GaZn<sub>14</sub>Ag (space group Amm2) was studied in r2SCAN meta-GGA, where its mean Ag Bader volume equals 18.0 Å³, its mean Zn Bader volume equals 14.6 Å³ and its mean Ga Bader volume equals 16.1 Å³.

Rb3SnBr6 (space group R-3) was studied in r2SCAN+rVV10, where its CBM effective mass equals 2.40 mₑ.